DFT results

Task: estimate the HSE06 hybrid DFT result for a (110)-oriented AuAg6Zn2 surface in C2/m (d_slab = 11.4 Å).
Answer: calculated bandgap 0.00 eV